First-principles data

Task: estimate the GW (G0W0 from r²SCAN) result for the aluminum bismuth oxide AlBiO3 [C2/m, #12] (+1% biaxial strain in the (001) plane).
Answer: computed Eg (direct) 4.688 eV

Q: What does HSE06 give for the cobalt zinc gallium germanide Co6ZnGaGe4 [P6/mmm, #191]?
A: The spin polarization around the Fermi energy is -35.39 %.